Simulation summary

Q: What does r²SCAN+D3(BJ) give for Mo3WS6Se2 in Cm?
A: The directionally averaged hole effective mass (harmonic mean) is 0.777 m₀.

Task: estimate the PBE0@PBE result for Al2SnGeO6 in R3 ((0001) biaxial strain, ε∥ = +2.4%, ε⊥ = 0).
Answer: theoretical band gap 3.01 eV